DFT results

[SevenNet-l3i5 (machine-learned potential)] Zr2TiNbN4 (space group P-6m2), neutral N vacancy (7-fold site), 72-atom cell, from the pure elements: energy of formation = 2.5 eV
[LDA] trigonal Hf2SnS3Se3 (space group No. 156), neutral Se-on-S antisite defect (Se_S) (site 1 of 3), 63-atom cell, μ_i = μ_i(pure element) (remark: doubtful: it includes the strain energy of another functional's geometry): energy of formation = 0.5 eV
[PBEsol] orthorhombic Ni5AuSn2 (space group No. 40), neutral Sn-on-Au antisite defect (Sn_Au), 48-atom cell, μ_i = μ_i(pure element): energy of formation = 0.5 eV
[r²SCAN] tetragonal TaV2W3 (space group No. 123), neutral vanadium vacancy (Vac_V), 24-atom cell, μ_i = μ_i(pure element): energy of formation = 4.2 eV